Nb3NiN (Cmcm, no. 63) was studied in r2SCAN, where its magnetic moment on the nickel atom equals 0.12 μB.
Ta2Ni9Cu (P4/mmm, no. 123) was studied in r2SCAN, where its magnetic moment on the copper atom equals 0.05 μB.
Ca4Th3UN8 (R-3m, no. 166) was studied in r2SCAN, where its magnetic moment on the uranium atom equals 1.23 μB.
V2SeS3 (C2/m, no. 12) was studied in r²SCAN+rVV10, where its magnetic moment on the selenium atom equals -0.14 μB.
Within r2SCAN, SrCuF6 (R-3m, no. 166) is found to have a magnetic moment on the copper atom of 0.66 μB and a magnetic moment on the fluorine atom of 0.05 μB.
Within r2SCAN, Y2MnGa10 (I4/mmm, no. 139) is found to have a magnetic moment on the yttrium atom of -0.07 μB and a magnetic moment on the manganese atom of 2.89 μB.
Within r²SCAN+rVV10, KPb2PuBr8 (P2/m, no. 10) is found to have a magnetic moment on the plutonium atom of 4.80 μB.
Sr2MgRuO6 (Fm-3m, no. 225) was studied in r2SCAN, where its magnetic moment on the ruthenium atom equals 1.07 μB and its magnetic moment on the oxygen atom equals 0.07 μB.